DFT results

When a Ga atom (with a share of the trapped electrons; neighbours O at 1.96, 1.97 and 1.99 Å; nearest metal Zn at 2.54 Å; 1.52 Å from the defect) at an O vacancy (charge 0; the missing O was bonded to 1 In, 1 Ga and 1 Zn; nearest metals Ga at 1.5 Å, Zn at 1.7 Å, In at 2.4 Å, Zn at 3.2 Å and In at 3.7 Å) in amorphous In-Ga-Zn-O (In:Ga:Zn = 5:1:6) is calculated with r2SCAN meta-GGA (remark: not checked against measurements; a learned potential made the glass; with the core hole its sign may differ), the initial-state contribution to the Ga 1s binding energy shift from the average over Ga atoms in the defect-free film is 0.20 eV and the ΔE_B(Ga 1s, initial state) with respect to the same site in the defect-free cell is 0.09 eV.
When a Ga atom (bonded to 4 O; 2.93 Å from the defect) at an O vacancy (charge 0; the missing O was bonded to 1 In, 1 Ga and 1 Zn; nearest metals In at 1.1 Å, Zn at 1.8 Å, Ga at 2.9 Å, Zn at 3.1 Å and Zn at 3.3 Å) in amorphous In-Ga-Zn-O (In:Ga:Zn = 1:1:4) is calculated with r2SCAN meta-GGA (remark: not checked against measurements; a learned potential made the glass; with the core hole its sign may differ), the initial-state contribution to the Ga 1s binding energy shift from the average over Ga atoms in the defect-free film is 0.22 eV and the ΔE_B(Ga 1s, initial state) with respect to the same site in the defect-free cell is 0.30 eV.
We ran r2SCAN meta-GGA on a Ga atom (bonded to 4 O; 3.49 Å from the defect) at interstitial H (charge -1; as H on metal; nearest metals Zn at 1.6 Å, Ga at 2.6 Å, Zn at 2.6 Å, Zn at 3.0 Å and Ga at 3.1 Å) in amorphous gallium zinc oxide with an atomic Ga:Zn ratio of 1:1 (remark: not checked against measurements; a learned potential made the glass; usually not the lowest form at this charge; without the cell's charged background, about 0.2 eV higher per unit of positive charge; with the core hole its sign may differ) and found that its initial-state contribution to the Ga 1s binding energy shift from the average over Ga atoms in the defect-free film is -0.11 eV and its ΔE_B(Ga 1s, initial state) with respect to the same site in the defect-free cell is -0.13 eV.
We ran r2SCAN meta-GGA on a Ga atom (with a share of the trapped electrons; neighbours O at 1.82, 1.95 and 1.95 Å; nearest metal Zn at 2.81 Å; 1.39 Å from the defect) at an O vacancy (charge 0; the missing O was bonded to 2 In, 1 Ga and 1 Zn; nearest metals Ga at 1.4 Å, In at 2.0 Å, Zn at 2.5 Å, In at 2.7 Å and Zn at 3.2 Å) in glassy InGaZnO₄ (remark: not checked against measurements; a learned potential made the glass; with the core hole its sign may differ) and found that its initial-state contribution to the Ga 1s binding energy shift from the average over Ga atoms in the defect-free film is 0.03 eV and its ΔE_B(Ga 1s, initial state) with respect to the same site in the defect-free cell is -0.04 eV.
We ran r2SCAN meta-GGA on a Ga atom (with a share of the trapped electrons; neighbours O at 1.87, 1.87 and 1.88 Å; nearest metal Ga at 2.36 Å; 4.85 Å from the defect) at an O vacancy holding one H (charge -1; as H on metal; the missing O was bonded to 3 Ga; nearest metals Ga at 1.6 Å, Ga at 1.9 Å, Ga at 2.4 Å, Ga at 3.2 Å and Ga at 3.5 Å) in amorphous Ga2O3 (remark: not checked against measurements; a learned potential made the glass; metals trap two of the electrons, and in HSE06 such forms are almost never as stable as charge +1; without the cell's charged background, about 0.2 eV higher per unit of positive charge; with the core hole its sign may differ) and found that its initial-state contribution to the Ga 1s binding energy shift from the average over Ga atoms in the defect-free film is -0.26 eV and its ΔE_B(Ga 1s, initial state) with respect to the same site in the defect-free cell is 0.07 eV.
When a Ga atom (bonded to 4 O; 3.03 Å from the defect) at interstitial H (charge -1; as a hydroxyl; nearest metals In at 2.6 Å, In at 2.8 Å, In at 2.9 Å, Ga at 3.0 Å and In at 3.1 Å) in amorphous In-Ga-Zn-O (In:Ga:Zn = 2:2:1) is calculated with r2SCAN meta-GGA (remark: not checked against measurements; a learned potential made the glass; the structure isn't a minimum in HSE06; metals trap two of the electrons, and in HSE06 such forms are almost never as stable as charge +1; includes a lasting rearrangement of the glass; without the cell's charged background, about 0.2 eV higher per unit of positive charge; with the core hole its sign may differ), the initial-state contribution to the Ga 1s binding energy shift from the average over Ga atoms in the defect-free film is -0.24 eV and the ΔE_B(Ga 1s, initial state) with respect to the same site in the defect-free cell is -0.33 eV.
We ran r2SCAN meta-GGA on a Ga atom (bonded to 4 O; 3.03 Å from the defect) at an O vacancy (charge +2; the missing O was bonded to 2 In and 1 Ga; nearest metals Ga at 2.1 Å, In at 2.4 Å, In at 2.7 Å, Ga at 3.0 Å and Ga at 3.4 Å) in amorphous indium gallium oxide with an atomic In:Ga ratio of 1:2 (remark: not checked against measurements; a learned potential made the glass; without the cell's charged background, about 0.2 eV higher per unit of positive charge; with the core hole its sign may differ) and found that its initial-state contribution to the Ga 1s binding energy shift from the average over Ga atoms in the defect-free film is 0.20 eV and its ΔE_B(Ga 1s, initial state) with respect to the same site in the defect-free cell is 0.06 eV.
We ran r2SCAN meta-GGA on a Ga atom (bonded to 5 O; 2.96 Å from the defect) at interstitial H (charge -1; as a hydroxyl; nearest metals Ga at 2.5 Å, In at 2.5 Å, Ga at 2.6 Å, Ga at 3.0 Å and Ga at 3.0 Å) in amorphous In-Ga-Zn-O (In:Ga:Zn = 2:3:1) (remark: not checked against measurements; a learned potential made the glass; it may ionize in a larger cell; metals trap two of the electrons, and in HSE06 such forms are almost never as stable as charge +1; without the cell's charged background, about 0.2 eV higher per unit of positive charge; with the core hole its sign may differ) and found that its initial-state contribution to the Ga 1s binding energy shift from the average over Ga atoms in the defect-free film is -0.04 eV and its ΔE_B(Ga 1s, initial state) with respect to the same site in the defect-free cell is -0.06 eV.